DFT results

Q: What does r2SCAN+rVV10 give for a free-standing (010) film of 6 cation layers cut from polar orthorhombic (Pca21) HfO2 (polar axis c, with 2 HF taken up on each face per 26 Å² cell) (remark: not checked against measurements; sensitive to the arrangement of H; the k-mesh can miss a band edge)?
A: The electron affinity (from the bulk band edge, mean of both faces) is 2.88 eV.

Q: What does r2SCAN+rVV10 give for a free-standing (111) slab of polar orthorhombic (Pca21) ZrO₂ with 5 cation layers (polarization along c, 1 NH₂⁻ adsorbed on the positive surface and 1 H⁺ on the negative surface per 46 Å² cell) (remark: not checked against measurements; sensitive to the arrangement of H; the k-mesh can miss a band edge)?
A: The electron affinity (from the bulk band edge, polarization's positive face) is 2.14 eV and the electron affinity (from the bulk band edge, polarization's negative face) is 2.09 eV.